Computed values

At the transition-state theory on rev-vdW-DF2//r2SCAN+rVV10 level, the etch step (*Si)(*SiF)2SiF + HF(g) → (*Si)(*SiF)SiF2 + *SiHF (HF breaking the Si-Si chain bond) on Si(110):F (1 F per top Si) (periodic slab with a lateral area of 1.25 nm²) (remark: r2SCAN+rVV10 missed its lab check on barriers) shows a log10(r/s⁻¹) for barrier crossing per vacant site from the gas at 1 Torr and 25 °C of -23.3, a log10(r/s⁻¹) for barrier crossing per vacant site from the gas at 1 Torr and 250 °C of -12.0, a log10(r/s⁻¹) for barrier crossing per vacant site from the gas at 1 Torr and 600 °C of -5.9, a log10 of the rate constant in s⁻¹ for reaction from the adsorbed state at 25 °C of -17.4 and a log10 of the rate constant in s⁻¹ for reaction from the adsorbed state at 250 °C of -5.0.
At the transition-state theory on HSE06-D3(BJ)//r2SCAN+rVV10 level, the etch step (*O)2Si(CH3)2 + HCl(g) → (*O)SiCl(CH3)2 + *OH (HCl breaking the Si-O back bond) on amorphous SiO2 with a surface Si-CH3 density of 4.1 nm⁻² (at the Si atom initially bonded to two O (1.64, 1.65 Å) and two C (1.84, 1.85 Å), 1.65 Å bond cleaved, 1.45 nm² surface cell) (remark: r2SCAN+rVV10 missed its lab check on barriers; may include the release of crowding strain; one patch of a glass that a learned potential made; one site of one small amorphous model) shows a log10(r/s⁻¹) for barrier crossing per vacant site from the gas at 1 Torr and 25 °C of -17.6, a log10(r/s⁻¹) for barrier crossing per vacant site from the gas at 1 Torr and 250 °C of -9.0, a log10(r/s⁻¹) for barrier crossing per vacant site from the gas at 1 Torr and 600 °C of -4.4, a log10 of the rate constant in s⁻¹ for reaction from the adsorbed state at 25 °C of -13.5, a log10 of the rate constant in s⁻¹ for reaction from the adsorbed state at 250 °C of -2.8 and a log10 of the rate constant in s⁻¹ for reaction from the adsorbed state at 600 °C of 2.8.